| Compound | Symmetry | Method | Result |
|---|---|---|---|
| Sn5Te4Se | I4/mmm | r2SCAN+rVV10 | occupied Te 5p band center relative to the Fermi level -3.32 eV; Se 4p electron count per atom (filled states) 4.5; occupied Se 4p band center relative to the Fermi level -3.42 eV |
| La6BiSb3As2 | C2/m | r2SCAN+rVV10 | occupied As 4s band center relative to the Fermi level -9.82 eV; As 4p electron count per atom (filled states) 3.9; occupied As 4p band center relative to the Fermi level -1.83 eV |
| InCrTe2 | R-3m | r2SCAN+rVV10 | occupied Te 5s band center relative to the Fermi level -11.90 eV; Te 5p electron count per atom (filled states) 4.5; occupied Te 5p band center relative to the Fermi level -3.53 eV |
| Ba$_3$Ge$_2$Te$_6$ | I4/mmm, #139 | r2SCAN+rVV10 | occupied Te 5s band center relative to the Fermi level -10.72 eV; Te 5p electron count per atom (filled states) 4.8; occupied Te 5p band center relative to the Fermi level -2.12 eV |
| In2Sn2Bi | I4/mmm | r2SCAN+rVV10 | occupied Sn 5p band center relative to the Fermi level -3.35 eV; Bi 6s electron count per atom (filled states) 1.8; occupied Bi 6s band center relative to the Fermi level -10.67 eV; Bi 6p electron count per atom (filled states) 3.0; occupied Bi 6p band center relative to the Fermi level -2.79 eV |
| Cu$_2$SnS$_3$ | Cmc2$_1$, #36 | r2SCAN meta-GGA | occupied S 3p band center relative to the Fermi level -4.48 eV |
| Sr2InBiAs | P21/m | r2SCAN+rVV10 | occupied Bi 6p band center relative to the Fermi level -2.19 eV; As 4s electron count per atom (filled states) 1.7; occupied As 4s band center relative to the Fermi level -10.70 eV; As 4p electron count per atom (filled states) 4.6; occupied As 4p band center relative to the Fermi level -2.43 eV |
| CuAsBr | R-3m | r2SCAN+rVV10 | occupied Br 4p band center relative to the Fermi level -3.84 eV |
| BaLa$_2$CuS$_5$ | I4/mcm, #140 | r2SCAN meta-GGA | occupied Cu 3d band center relative to the Fermi level -2.46 eV; S 3p electron count per atom (filled states) 4.9; occupied S 3p band center relative to the Fermi level -2.27 eV |
| HfTiCAs | P6$_3$mc, #186 | r2SCAN meta-GGA | occupied As 4s band center relative to the Fermi level -11.19 eV; As 4p electron count per atom (filled states) 3.7; occupied As 4p band center relative to the Fermi level -3.21 eV |
| Ra$_2$Ag$_5$AmS$_6$ | C2/m, #12 | r2SCAN meta-GGA | occupied S 3p band center relative to the Fermi level -2.78 eV |
| HfTi3C2S2 | P3m1 | r2SCAN meta-GGA | occupied S 3p band center relative to the Fermi level -5.22 eV |